Computed values

Task: estimate the r²SCAN result for the (0001) facet of SrIr2P2 (space group P3_221, #154) (a half-occupied layer of Ir termination above P, from the bulk band edges).
Answer: ionization energy 4.0 eV

Task: estimate the HSE06 result for the (100) surface of Cu3V2O9(O2) (space group C2/m) (ending in 2 O over 4 Cu, from the bulk band edges).
Answer: ionization energy 6.6 eV

Q: What does HSE06 give for the (11-20) facet of AgC2N3 (space group P3_121, #152) (AgC2N4 (out of Ag3C2N4) termination above 2 C, 2 N, Ag3C2N4 and 2 C, from the bulk band edges)?
A: The ionization energy is 7.4 eV.

Q: What does HSE06 give for the (0001) facet of LaIr3Si7 (space group R-3c, #167) (3 Si termination above Ir3Si, from the bulk band edges)?
A: The ionization energy is 5.1 eV.

Q: What does HSE06 give for the (001) facet of ordered Hf0.75Ti0.25O2 (space group I-42m, #121) (2 O termination above HfTi, from the bulk band edges)?
A: The ionization energy is 8.8 eV.

Task: estimate the HSE06 result for the (001) facet of CsTiF4 (space group P4/nmm, #129) (a half-occupied layer of Cs termination above Cs, from the bulk band edges).
Answer: ionization energy 3.4 eV

Q: What does HSE06 give for the (100) facet of CuTi2O5 (space group C2/c, #15) (CuO termination above O, from the bulk band edges)?
A: The ionization energy is 7.2 eV.

Task: estimate the HSE06 result for the (100) facet of CoCr2Se4 (space group C2/m, #12) (Cr termination above Se, from the bulk band edges).
Answer: ionization energy 6.9 eV